Calculations on Ga5P4As in R3m with LDA yield a formation energy from the elements of -0.40 eV/atom.